Computed values

| crystal | case | method | remark | result |
|---|---|---|---|---|
| polar Pca2₁ phase of Hf0.5Zr0.5O2 with 3.12 cat.% Mg and compensating vacancies on 1.56% of O sites | (111) film at -3% biaxial strain, one quasi-random Zr16Hf15MgO63 cell, single domain, axis 1 the long one and 3 along the polarization as counted from fluorite | r2SCAN+rVV10 | - | e33^clamped-ion 0.60 C/m²; internal-strain contribution to the piezoelectric constant e33 -2.84 C/m²; clamped-ion C33 467 GPa |
| non-crystalline Ta2O5 with 4.7 surface OH groups per square nanometer | reaction [C2H5O]* + Ru(EtCp)2 → EtCp* + [C2H5O]Ru(EtCp) (Ru(EtCp)2 = bis(ethylcyclopentadienyl)ruthenium) at a full inhibitor layer of ethanol (bound by EtOH + OH* → C2H5O* + H2O; 4.7 per nm²), 1.27 nm² cell | r2SCAN+rVV10 | not checked against measurements; from a constrained structure, not a true saddle; one patch of a glass that a learned potential made; the products lie above the transition state; the slab has a lower form | transition-state energy referenced to the reactants at infinite separation 2.07 eV |